| Compound | Symmetry | Case | Theory | Remark | Result |
|---|---|---|---|---|---|
| hexagonal NbB$_{2}$ | - | gold incorporated on the niobium sublattice (AuNb), 1/8 substitution | HSE03 | - | DOS within ~0.4 eV of E$_{F}$ 0.273 states/eV per atom |
| Nb$_{4}$C$_{2}$SiGe | P$\bar{6}$m2 | phosphorus incorporated on the carbon sublattice (PC), 1/8 substitution | r²SCAN | - | DOS within ~0.4 eV of E$_{F}$ 0.361 states/eV per atom |
| Ti$_{3}$AuC | Cmcm | neutral antisite titanium on the gold sublattice (TiAu), 30-site supercell | r²SCAN | - | DOS within ~0.4 eV of E$_{F}$ 0.764 states/eV per atom |
| Co$_{3}$CdN | Pm$\bar{3}$m | oxygen incorporated on the nitrogen sublattice (ON), 1/7 substitution | r²SCAN | doubtful | DOS within ~0.4 eV of E$_{F}$ 0.454 states/eV per atom |
| MoCo$_{3}$Si$_{4}$ | R3 | - | LAK | - | DOS within ~0.4 eV of E$_{F}$ 0.651 states/eV per atom |
| L12 TaCo3 | Pm-3m | Pd substituting for Ta, 1 in 8 | r²SCAN | - | DOS within ~0.4 eV of E$_{F}$ 0.706 states/eV per atom; spin polarization near the Fermi level -81.71 %; net spin magnetic moment per cell 19 μ_B; maximum local spin moment 1.224 μ_B |
| HfSb | P2$_{1}$3 | - | r2SCAN+SOC | - | DOS within ~0.4 eV of E$_{F}$ 0.378 states/eV per atom |
| RhAl5 | I4/mcm | Cd substituting for Al (2-fold site), 1 in 20 | r²SCAN | - | DOS within ~0.4 eV of E$_{F}$ 0.328 states/eV per atom |
| Hf$_{2}$ZrN | Cmmm | carbon incorporated on the nitrogen sublattice (CN), 1/9 substitution | r²SCAN | - | DOS within ~0.4 eV of E$_{F}$ 0.521 states/eV per atom |
| W$_{2}$B | I4/mcm | phosphorus incorporated on the boron sublattice (PB), 1/8 substitution | vdW-DF3-opt2 | - | DOS within ~0.4 eV of E$_{F}$ 0.568 states/eV per atom |
| La5Pd2Au | I4/mcm | neutral La vacancy (14-fold site), 32-atom cell | r²SCAN | - | DOS within ~0.4 eV of E$_{F}$ 1.112 states/eV per atom |
| AuSe$_{6}$Br$_{2}$ | P$\bar{1}$ | - | EV93 | doubtful: the average over energy may be far from the value at the Fermi level itself, and can even change the other way | DOS within ~0.4 eV of E$_{F}$ 0.293 states/eV per atom |
| Y$_{2}$RuIr$_{3}$Si$_{4}$ | C222 | antimony incorporated on the silicon sublattice (SbSi) (site 2 of 3), 1/12 substitution | HSE | - | DOS within ~0.4 eV of E$_{F}$ 0.358 states/eV per atom |
| IrPd$_{2}$Zn$_{5}$ | I4/mmm | neutral iridium vacancy (VIr), 32-site supercell | HSE | - | DOS within ~0.4 eV of E$_{F}$ 0.235 states/eV per atom |
| Sc5Si3 | P63/mcm | In substituting for Si, 1 in 12 | r²SCAN | - | DOS within ~0.4 eV of E$_{F}$ 0.628 states/eV per atom |
| La$_{2}$Pd$_{3}$AuAs$_{4}$ | P$\bar{4}$m2 | neutral palladium vacancy (VPd) (5-fold site), 30-site supercell | r²SCAN | - | DOS within ~0.4 eV of E$_{F}$ 0.385 states/eV per atom |